With r2SCAN, we obtain for Cs2ThCl6 in Fm-3m a theoretical smallest direct gap of 5.336 eV.